Q: What does optB88-vdW give for Ba3SrC8 (C2) (remark: doubtful: it includes the strain energy of another functional's geometry)?
A: The BaC₂–SrC₂ mixing energy (C2/c endmembers as reference) is 3.282 meV atom⁻¹.